Calculated properties

Compound	Symmetry	Case	Functional	Remark	Result
EuO	-	(110) film, about 9 Å thick, with Y for the outermost Eu	DFT-PBEsol	-	total magnetic moment per atom 2.22 μ_B/atom
Ta3NbN4O4	Cm	C substituting for N (C_N) (next to 1 Nb and 1 Ta), 8.33% C doping	DFT-PBEsol	-	calculated maximum bandgap in the neighbourhood of the Fermi energy 1.341 eV; calculated energy gap between occupied and unoccupied states 0.251 eV
Ca2CuO2Cl2	I4/mmm	-	DFT (LDA)	-	average DOS within approximately ±0.2 eV of the Fermi level 0.120 states/eV per atom
Zr2SSe3	Cm	-	MACE-MPA-0+D3(BJ) (machine-learned potential)	-	bulk modulus B0 35 GPa
cobalt nickel silicide Co2NiSi6	I4/mmm	(100)-oriented surface, 7.6 Å thick layer	DFT-PBE	-	work function 4.98 eV
tantalum niobium nitride TaNb2N3	Cm	(010)-oriented surface, 5.9 Å thick layer	DFT (r2SCAN)	doubtful: it includes the strain energy of another functional's geometry	surface energy σ 3.23 J/m²
L11 PtAg	R-3m	-	DFT-PBE	-	cell length a 2.818 Å; unit-cell parameter c 14.31 Å; crystal density 15.34 g/cc; ⟨dNN⟩ 2.818 Å; closest atom–atom distance 2.818 Å
Ti-Nb-W-Al compound TiNbW2Al12	I4/mmm	-	PET-OMat-S (machine-learned potential)	-	mean atomic volume 15.5 Å3/atom
indium scandium aluminum arsenide In4ScAlAs6	P3m1	-	DFT-PBEsol	-	mean atomic volume 27.2 Å3/atom
YScInN3	Imm2	(010) surface, 9.5 Å film	DFT-PBE	-	⟨dNN⟩ 2.276 Å; slab thickness between the outermost nuclei 7.130 Å; closest atom–atom distance 2.194 Å
SnGeSi2O8	C2	-	DFT-PBEsol	-	mean atomic volume 15.4 Å3/atom
mercury cadmium zinc oxide HgCd2ZnO4	P3m1	(11-20)-oriented surface, 6.9 Å thick layer	DFT-PBEsol	-	surface energy σ 0.54 J/m²